{"compound": "Ge dangling bond backed by two Ge atoms and one Si atom near the interface of SiO2 on Si0.25Ge0.75(001) at its own lattice constant", "system": "0.5 Å into the Si0.25Ge0.75 from interface 2, total charge +1, reaction: Ge-H + H in a bond of the channel → bare Ge + H2", "method": "HISS", "remark": "one path at one site in one model; the reactants have a lower arrangement; the same calculation in HSE06 missed its lab check", "initial state (IS) energy with the zero set at the noninteracting neutral dangling bond, gas-phase H2 and Si0.25Ge0.75 valence-band-edge hole [eV]": -0.04}